First-principles data

Crystal	Symmetry	Method	Remark	Result
YScAlN3	Amm2	DFT-r2SCAN	doubtful	harmonic mean of the directional hole effective masses 0.444 m0
PdZr3Ni2Si3	P3m1	DFT (LDA)	-	density of states within about 0.2 eV of the Fermi energy 0.570 states/eV per atom
rock-salt SnAs	Fm-3m	PET-OMat-S (machine-learned potential)	-	incompressibility 66 GPa
ordered Cd0.75Mg0.25Te0.5Se0.5	Pm	DFT-PBEsol	-	CBM effective mass 0.07 m0